DFT results

bare (100) face of TiN, Mo(CO)6 adsorbed on a full inhibitor layer of methanethiol (bound by MeSH → CH3S* + ½ H2; 6.2 per nm²), surface cell area 1.78 nm² by transition-state theory on optB88-vdW//r²SCAN+rVV10 (remark: not checked against measurements; with estimated vibrations) → log10 k$_{des}$ (k$_{des}$ in s⁻¹) for desorption of the intact molecule at 150 °C 11.6, log10 k$_{des}$ (k$_{des}$ in s⁻¹) for desorption of the intact molecule at 250 °C 12.6
amorphous MoO3 with 4.1 OH per nm² (a model of molybdenum's native oxide), carrying the product of MoOCl4 → MoOCl3* + Cl*, H2 adsorbed, surface cell area 1.46 nm² by transition-state theory on optB88-vdW//r²SCAN+rVV10 (remark: not checked against measurements; one patch of a glass that a learned potential made; the precursor's own reaction is doubtful) → log10 k$_{des}$ (k$_{des}$ in s⁻¹) for desorption of the intact molecule at 150 °C 12.0, log10 k$_{des}$ (k$_{des}$ in s⁻¹) for desorption of the intact molecule at 250 °C 11.8, log10 k$_{des}$ (k$_{des}$ in s⁻¹) for desorption of the intact molecule at 350 °C 11.7, log10 k$_{des}$ (k$_{des}$ in s⁻¹) for desorption of the intact molecule at 450 °C 11.6
methylated amorphous SiO2 (a model of SiOCH), with 2.8 Si-CH3 and 1.4 OH per nm², carrying the product of O-H* + Mo(cht)(CO)3 → O-Mo(CO)3(cht·H)*, H2 adsorbed, 1.45 nm² cell by transition-state theory on rev-vdW-DF2//r²SCAN+rVV10 (remark: not checked against measurements; one patch of a glass that a learned potential made; the precursor's own reaction is doubtful; the slab may have a lower form) → log10 k$_{des}$ (k$_{des}$ in s⁻¹) for desorption of the intact molecule at 250 °C 13.0, log10 k$_{des}$ (k$_{des}$ in s⁻¹) for desorption of the intact molecule at 350 °C 13.0, log10 k$_{des}$ (k$_{des}$ in s⁻¹) for desorption of the intact molecule at 450 °C 12.9
4H-SiC(0001), with one OH on each top Si atom, (cyclopentadienyl)tris(dimethylamido)hafnium adsorbed, 0.98 nm² cell by transition-state theory on rev-vdW-DF2//r²SCAN+rVV10 (remark: not checked against measurements; on the hexagonally stacked one of this polytype's two terraces) → log10 k$_{des}$ (k$_{des}$ in s⁻¹) for desorption of the intact molecule at 150 °C 12.9